According to hybrid DFT (HSE06), a Mn atom occupying an Al lattice site in α-alumina in R-3c, #167 (net spin 4 μB at charge 0 and 5 μB at charge -1) has a transition level ε(0/-) measured from the VBM of 3.86 eV and a transition level ε(0/-) measured down from the CBM of 4.25 eV.

At the DFT (r2SCAN) level, a Sr atom occupying a Zr lattice site next to a C atom occupying an O lattice site in monoclinic zirconia (in its lowest form at each charge) (remark: its two charges lie on unlike sites or axes; not checked against measurements) shows a transition level ε(0/-) measured from the VBM of 2.49 eV, a ∂(ε(0/-1) − E_VBM)/∂P of 28 meV/GPa and a pressure coefficient of the (0/-1) transition level relative to the conduction band, as depth below the CBM of -27 meV/GPa.

According to hybrid DFT (HSE06), nitrogen incorporated in place of oxygen in an amorphous Ga-Zn-O network (Ga-to-Zn ratio of 1 to 2) (at an O site originally bonded to Ga at 1.89 Å, Ga at 1.95 Å, Zn at 2.09 Å, Zn at 2.15 Å) (remark: a learned potential made the glass; not checked against measurements, and a related check on crystals missed; one site in one model; may include the glass's own relaxation) has a transition level ε(+/-) measured from the VBM of 1.88 eV.

At the DFT (r2SCAN) level, an Ag atom occupying a Si lattice site in zincblende SiGe (an ordered alloy, net spin 2 μB at charge -1 and 1 μB at charge -2) (remark: the spin is unsure; this method missed its lab check) shows a transition level ε(-/2-) measured from the VBM of 0.72 eV and a transition level ε(-/2-) measured down from the CBM of 0.06 eV.

At the DFT (r2SCAN) level, a Zr atom occupying an Al lattice site next to a S atom occupying a N lattice site in wurtzite aluminum nitride (in its lowest form at each charge) (remark: one charge would lose its carrier to a band; not checked against measurements) shows a transition level ε(0/-) measured from the VBM of 4.95 eV, a ∂(ε(0/-1) − E_VBM)/∂P of 7 meV/GPa and a pressure coefficient of the (0/-1) transition level relative to the conduction band, as depth below the CBM of 35 meV/GPa.

According to HISS, Si on C's site in 3C-SiC in F-43m (net spin 1 μB at charge +1 and 0 μB at charge 0) (remark: this method missed its lab check) has a transition level ε(+/0) measured from the VBM of 0.49 eV and a transition level ε(+/0) measured down from the CBM of 2.26 eV.

According to r²SCAN with HSE06 band edges, a Ti interstitial in cubic lanthanum oxide (remark: a lower state may be missing; less sure for a partly filled d or f shell; r2SCAN misplaces the host's 4f levels; an unsure finite-size correction; the host's gap may be too narrow) has a transition level ε(4+/3+) measured from the VBM of 3.04 eV and a transition level ε(4+/3+) measured down from the CBM of 1.88 eV.

At the r²SCAN+rVV10 with spin–orbit coupling level, a Zn_SnV_S defect pair in a free-standing 1T-SnS2 monolayer (remark: the same atoms are lower as another defect; one charge is never the lowest in HSE06 (negative U); an unsure charge correction; such values missed their lab check) shows a transition level ε(2+/+) measured from the VBM of 0.21 eV, a transition level ε(2+/+) measured down from the CBM of 1.74 eV and an ε(+2/+1) − E_vac of -6.90 eV.

According to HISS, a vacant O site next to a Mg atom occupying a Hf lattice site in HZO in Pc, #7 (on the O site with 2 Hf + 1 Zr neighbours at a mean 2.11 Å, net spin 0 μB at charge 0 and 1 μB at charge -1) (remark: this method missed its lab check) has a transition level ε(0/-) measured from the VBM of 5.10 eV and a transition level ε(0/-) measured down from the CBM of 1.39 eV.

According to HISS, Al on Si's site next to Te on Si's site in diamond cubic Si in Fd-3m (net spin 0 μB at charge +1 and 1 μB at charge 0) (remark: depends on the cell's size; this method missed its lab check) has a transition level ε(+/0) measured from the VBM of 1.35 eV and a transition level ε(+/0) measured down from the CBM of 0.06 eV.

At the r²SCAN+rVV10 level, Si-for-Se substitution in a freestanding 1T-phase ZrSe2 monolayer (remark: depends on the cell's size; a carrier spreads over the cell; such values missed their lab check) shows a transition level ε(0/2-) measured from the VBM of 0.82 eV, a transition level ε(0/2-) measured down from the CBM of 0.03 eV and an ε(0/-2) − E_vac of -5.17 eV.

At the G0W0 from r²SCAN + r²SCAN relaxation energies level, a B atom occupying an O lattice site in zircon-type ZrSiO4 (remark: a charge may not be stable; the host's gap may be too narrow; not converged with the cell's size; not checked against measurements) shows a transition level ε(+/0) measured from the VBM of 5.11 eV.